{"compound": "Mo(CH2CCH2)Cp(CO)2 adsorbed on Mo(321)", "method": "rev-vdW-DF2", "C-H bond length within the adsorbate [Å]": 1.14, "longest C-O bond length within the adsorbate [Å]": 1.42}
{"compound": "Ru(CH3C(O)CHC(CH2)O)(acac)(CO)2 adsorbed on Ru(10-15)", "system": "acac: acetylacetonate", "method": "rev-vdW-DF2", "C-H bond length within the adsorbate [Å]": 1.15, "longest Ru-O bond length within the adsorbate [Å]": 2.22, "longest Ru-C bond length within the adsorbate [Å]": 1.95}
{"compound": "SiBr₃CH₃(ads) on Si-terminated TiSi₂(111), C54 phase", "method": "rev-vdW-DF2", "C-H bond length within the adsorbate [Å]": 1.10, "C-Si bond length within the adsorbate [Å]": 1.85, "Si-Br bond length within the adsorbate [Å]": 2.23}
{"compound": "SiF3CH3 adsorbed on Si-terminated hexagonal MoSi2(10-11)", "method": "rev-vdW-DF2", "C-H bond length within the adsorbate [Å]": 1.10, "C-Si bond length within the adsorbate [Å]": 1.83, "longest Si-F bond length within the adsorbate [Å]": 1.60}